We ran r²SCAN+rVV10 on a neutral O vacancy (next to 3 Al and 1 Mg) in Mg2GaAl3O8 [R3m] (56-atom cell, from the pure elements) (remark: doubtful: it includes the strain energy of another functional's geometry) and found that its formation energy is 7.3 eV.
When a neutral Te vacancy in Ba2AgCuTe2F2 [P-4m2] (32-atom cell, from the pure elements) is calculated with HSE (remark: doubtful: it includes the strain energy of another functional's geometry), the formation energy is 2.2 eV.
We ran r²SCAN+rVV10 on a neutral Cu monovacancy (V_Cu) in Ca3Cu2O5 [No. 71] (50-atom cell, μi = μi(pure element)) and found that its formation energy is 1.3 eV.
When a neutral Pb-on-S antisite (Pb_S) in ordered PbS0.5Te0.5 [No. 166] (32-atom cell, μi = μi(pure element)) is calculated with HSE (remark: doubtful: it includes the strain energy of another functional's geometry), the formation energy is 3.1 eV.
We ran r²SCAN on a neutral Ba monovacancy (V_Ba) (site 2 of 2) in Ba3Ru2NiO9 [No. 164] (30-atom cell, μi = μi(pure element)) (remark: not the ground state) and found that its formation energy is 8.6 eV.
When a neutral Cd monovacancy (V_Cd) in CdSn2S3 [No. 44] (30-atom cell, μi = μi(pure element)) is calculated with MACE-MPA-0 (machine-learned potential) (remark: doubtful: it includes the strain energy of another functional's geometry), the formation energy is 1.2 eV.
We ran OFR2 on neutral N in an interstitial position (N_i) in Nb4AlB [No. 124] (24-atom cell, μi = μi(pure element)) (remark: doubtful: it includes the strain energy of another functional's geometry) and found that its formation energy is -1.2 eV.
When a neutral Ba monovacancy (V_Ba) (8-fold site) in Ba4Mg5La [No. 123] (40-atom cell, μi = μi(pure element)) is calculated with PET-OMat-S (machine-learned potential), the formation energy is 1.2 eV.